Calculated properties

Within r2SCAN+rVV10, the reaction Ru(tmm)(CO)3 → Ru(tmm)(CO)2* + CO* (Ru(tmm)(CO)3 = tricarbonyl(trimethylenemethane)ruthenium) at a full inhibitor layer of CF3COOH (bound by CF3COOH → C2O2F3* + ½ H2; 6.1 per nm²), less one molecule per cell, on bare Cu(111) (1.48 nm² cell) (remark: a surface atom is drawn up, over an unknown barrier; an unconfirmed saddle; the inhibitors move aside, over an unknown barrier) is found to have a reacting Ru-C distance at the transition state of 2.78 Å and a reacting C-Cu distance at the transition state of 1.80 Å.